Calculated properties

* MoI₂* → MoI* + I* on Mo(110) precovered with 10.7 N/nm², simulation cell of 1.12 nm² in the surface plane: rev-vdW-DF2 (remark: this method missed its lab check on clean surfaces' barriers; the surface itself rearranges; the layer has a lower arrangement that the search missed; the barrier may be too high, as the path starts above the reactants' lowest state; the layer rearranges into a higher form than its reference, and a lower one may exist) activation energy from the adsorbed reactant 1.43 eV
* reaction Ru(dmpd)* → Ru* + dmpd* on Ru(0001), dmpd: 2,4-dimethylpentadienyl: r²SCAN+rVV10//rev-vdW-DF2 (remark: the same calculation in rev-vdW-DF2 missed its lab check; the barrier may be too low, as DFT didn't follow the whole path) activation energy from the adsorbed reactant 0.78 eV
* HCOOH* → COOH* + H* on Rh(111) already carrying 3.0 × 10¹⁴ CH₂CHCH₂/cm², simulation cell of 1.01 nm² in the surface plane: r²SCAN+rVV10//rev-vdW-DF2 (remark: the same calculation in rev-vdW-DF2 missed its lab check on clean surfaces' barriers; the slab's lower magnetic state isn't used) activation energy from the adsorbed reactant 0.18 eV, reverse activation barrier from the separately adsorbed products 1.15 eV
* SiH₃SiH* → SiH₃* + SiH* on Si-terminated tetragonal MoSi₂(112): r²SCAN+rVV10//rev-vdW-DF2 (remark: the same calculation in rev-vdW-DF2 missed its lab check) activation energy from the adsorbed reactant 0.66 eV